First-principles data

With binary-encounter-Bethe (BEB) theory on G0W0 levels//ωB97X-D3(BJ), we obtain for gaseous NbCl4(OtBu) (name: (tert-butoxo)tetrachloroniobium) (remark: not checked against measurements) a maximum total ionisation cross section by electron impact of 31.0 Å² and an electron energy at the ionization cross section maximum of 72 eV.